Simulation summary

We ran PET-OMAD-S (machine-learned potential) on Mg2PbSnSe2Te2 (P3m1, trigonal) (-1% (0001) biaxial strain) and found that its volume is 30.6 Å³ per atom.